Calculated properties

Zr2N in P42/mnm, (001) surface, 8.2 Å film
functional: PET-OMat-S (machine-learned potential)
surface energy σ: 2.02 J/m²

AlB2-type MoB₂(112̄0) surface, slab thickness = 10.6 Å
functional: rev-vdW-DF2
remark: doubtful: it includes the strain energy of another functional's geometry
surface energy σ: 2.56 J/m²

W₂MoSi₆(001) surface in C222, No. 21, slab thickness = 6.6 Å
functional: DFT (PBEsol)
surface energy σ: 2.34 J/m²

GeO₂(001) surface in I4₁/amd, No. 141, slab thickness = 6.8 Å
functional: RPBE
remark: doubtful: it includes the strain energy of another functional's geometry
surface energy σ: 1.39 J/m²

zinc blende HfC(110) surface in F4̄3m, No. 216, slab thickness = 8.9 Å
functional: DFT (PBEsol)
remark: doubtful: it includes the strain energy of another functional's geometry
surface energy σ: 2.12 J/m²
observed: HfC (phase not stated): mean surface energy 1.825 J/m² (1773 K, multiphase equilibrium)

CuPt-ordered Ga₀.₅Al₀.₅As(112̄0) surface, slab thickness = 4.0 Å
functional: DFT (PBE)
remark: doubtful: it includes the strain energy of another functional's geometry
surface energy σ: 0.51 J/m²

orthorhombic LaScO3 in Pnma, (100) surface, 8.7 Å film
functional: DFT (PBEsol)
surface energy σ: 1.16 J/m²

BaCO3 in R3m, (11-20) surface, 5.4 Å film
functional: DFT (PBE)
surface energy σ: 0.44 J/m²

YScInN₃(110) surface in I4mm, No. 107, slab thickness = 4.7 Å
functional: SevenNet-l3i5 (machine-learned potential)
surface energy σ: 0.73 J/m²

TiWRuCu(110) surface in P4mm, No. 99, slab thickness = 6.6 Å
functional: MACE-MPA-0 (machine-learned potential)
surface energy σ: 2.08 J/m²

NaCl-type BaTe(110) surface, slab thickness = 14.8 Å
functional: SevenNet-0 (machine-learned potential)
surface energy σ: 0.38 J/m²

YSc4N5 in Immm, (010) surface, 9.2 Å film
functional: revTPSS
remark: doubtful: it includes the strain energy of another functional's geometry
surface energy σ: 1.25 J/m²

PtNiGe2 in Pmn21, (100) surface, 5.4 Å film
functional: DFT (PBE)
surface energy σ: 1.24 J/m²

Mg3Zn2O5 in C2/m, (100) surface, 17.5 Å film
functional: PBE+D3
remark: doubtful: it includes the strain energy of another functional's geometry
surface energy σ: 2.82 J/m²

Pb₃S₂Se(112̄0) surface in P3̄m1, No. 164, slab thickness = 8.6 Å
functional: DFT (PBE)
surface energy σ: 0.24 J/m²

MgGeN₂(112̄0) surface in P3m1, No. 156, slab thickness = 6.4 Å
functional: PET-OMat-S (machine-learned potential)
surface energy σ: 1.10 J/m²